Simulation summary

[DFT (PBE)] CuNiSn2 [P-3m1]: heat of formation = -0.15 eV per atom
[DFT-LDA] MnFe5 [P-3m1]: average DOS within approximately ±0.2 eV of the Fermi level = 1.254 states/eV per atom, degree of spin polarisation around EF = 47.00 %, maximum local spin moment = 2.032 μ_B
[DFT (PBEsol)] monoclinic Cu₄In₃GaO₈ [P2/m], uniaxial strain ε = +3% along [100]: average volume per atom = 13.2 Å³ per atom
[MACE-MPA-0 (machine-learned potential)] SnSi3 [R-3m]: incompressibility = 71 GPa
[DFT (r2SCAN)] 27R-silicon carbide: calculated band gap = 2.39 eV; vs experiment: SiC (4H, P63mc): band gap = 3.23 eV (300 K)
[HSE06@PBE] trigonal Zn₂SeTe [P3m1]: calculated band gap = 1.22 eV; vs experiment: ZnSe0.5Te0.5 (alloy, F-43m): band gap = 2.3 eV
[DFT (r2SCAN)] cubic KCaZrTaO₆ [F4̄3m], pressure: 8 GPa: average volume per atom = 12.9 Å³ per atom
[PBE+U] orthorhombic Eu₂YMn [Pnma]: maximum local spin moment = 6.830 μ_B